Calculated properties

The reaction [C6H6N]* + Hf(NMe2)4 → NMe2* + [C6H6N]Hf(NMe2)3 (Hf(NMe2)4 = tetrakis(dimethylamido)hafnium) at a full inhibitor layer of aniline (bound by aniline + OH* → C6H6N* + H2O; 4.6 per nm²) on hydroxyl-covered ($\bar{1}$11) face of monoclinic-phase HfO$_{2}$ with 2.3 singly coordinated and 2.3 bridging OH species per nm² (1.31 nm² supercell, gas pressure 10 Pa) was studied in transition-state theory on HSE06-D3(BJ)//r²SCAN+rVV10 (remark: not checked against measurements; from a constrained structure, not a true saddle; with estimated vibrations), where its Arrhenius activation energy of the reaction from the adsorbed state (250 °C) equals 7.82 eV, its log10 of the rate constant of the reaction from the adsorbed state in s⁻¹ (250 °C) equals -68.8 and its log10 of the reaction probability per collision (250 °C) equals -82.3.
The reaction Mo(MeCp)(CO)2(NO) → Mo(MeCp)(CO)(NO)* + CO* (Mo(MeCp)(CO)2(NO) = dicarbonyl(methylcyclopentadienyl)(nitrosyl)molybdenum) at a full inhibitor layer of butanethiol (bound by BuSH → C4H9S* + ½ H2; 6.1 per nm²) on pristine W(110) (1.48 nm² supercell, gas pressure 10 Pa) was studied in transition-state theory on r²SCAN+rVV10 (remark: not checked against measurements; from a constrained structure, not a true saddle; the inhibitors move aside, over an unknown barrier; the top may be a constrained point on the way into the layer; with estimated vibrations), where its log10 of the prefactor of the reaction from the adsorbed state in s⁻¹ (250 °C) equals 9.3 and its log10 of the rate constant of the reaction from the adsorbed state in s⁻¹ (250 °C) equals -38.8.
The reaction O-H* + MoO2Cl2 → O-MoO2Cl* + HCl at a full inhibitor layer of pinacolborane (bound by HBpin + H* → BC6H12O2* + H2; 2.7 per nm²), less one molecule per cell, on OH-terminated amorphous Al$_{2}$O$_{3}$ (7.2 OH nm⁻²) (1.11 nm² periodic slab model) was studied in r²SCAN+rVV10 (remark: one patch of a glass that a learned potential made; the slab has a lower form), where its reacting H-Cl distance at the transition state equals 1.49 Å, its reacting Mo-O distance at the transition state equals 1.92 Å, its reacting O-H distance at the transition state equals 1.31 Å and its reacting Mo-Cl distance at the transition state equals 2.84 Å.
The reaction MoO2Cl2 → MoO2Cl* + Cl* at a full inhibitor layer of benzenethiol (bound by PhSH → C6H5S* + ½ H2; 2.0 per nm²) on pristine Mo(110) (1.54 nm² supercell, gas pressure 10 Pa) was studied in transition-state theory on r²SCAN+rVV10 (remark: not checked against measurements; the inhibitors move aside, over an unknown barrier; with estimated vibrations), where its Arrhenius activation energy of the reaction from the adsorbed state (400 °C) equals 0.45 eV, its log10 of the prefactor of the reaction from the adsorbed state in s⁻¹ (400 °C) equals 13.2, its log10 of the rate constant of the reaction from the adsorbed state in s⁻¹ (400 °C) equals 9.8, its log10 of the reverse rate constant in s⁻¹ (400 °C) equals 2.6 and its log10 of the reaction probability per collision (400 °C) equals 0.0.